With HSE06 hybrid DFT, we obtain for a (010)-oriented surface of TiAu9 (C2/m) (film 6.0 angstroms in thickness) a work function of 4.9 eV.
With HSE06 hybrid DFT, we obtain for a (100)-oriented surface of YAu (Cmcm) (film 7.4 angstroms in thickness) a work function of 3.2 eV.
With HSE06 hybrid DFT, we obtain for a (100)-oriented surface of LaPdSn2 (Cmcm) (film 6.7 angstroms in thickness) a work function of 3.8 eV.
With vdW-DF3-opt1, we obtain for the (001) surface of Cu2Al (I41/amd) (22.2 Å film) a work function of 4.6 eV.
With DFT (PBEsol), we obtain for a (110)-oriented surface of CrRh (P4/mmm) (film 9.2 angstroms in thickness) (remark: doubtful) a work function of 4.8 eV.
Calculations on the (101) surface of Rh4Pt5Zn (P4/mmm) (8.1 Å film) with HSE06 hybrid DFT yield a work function of 4.8 eV.
Calculations on a (10-10)-oriented surface of Ti3TaNb2Ru6 (P-3m1) (film 11.4 angstroms in thickness) with HISS yield a work function of 3.7 eV.
Calculations on a thin film exposing the (0001) face of La2Pt6Zn (ca. 12 Å thick, in the ordered crystal's own setting, outermost Pt sites occupied by Ir) with DFT (PBEsol) yield a work function of 5.5 eV.